DFT results

Calculations on C at a vacancy of Ni near Ni on Si's site in NiSi2 (Fm-3m) with RPBE (remark: not checked against measurements; the real crystal may never be dilute in its defects; may not be converged with the cell's size; may depend on the cell's size) yield a formation energy relative to that of C on Si's site of -0.93 eV.